- AuIn6Sr2 (No. 164), In-site Ag, 1 out of 36: GGA-PBEsol mean density of states in a window of roughly ±0.4 eV centred on EF 0.506 states/eV per atom
- TiMoCN (P-3m1), Zr substituting for Ti (next to 6 N), 1 in 8: PET-MAD-S 1.6 (machine-learned potential) energy of substitution 0.68 eV
- SrMgIn3 (I-4m2): MACE-MPA-0 (machine-learned potential) atomic volume 28.7 Å^3/atom
- Ba8InMg2Sn (No. 139): r²SCAN atomic volume 49.0 Å^3/atom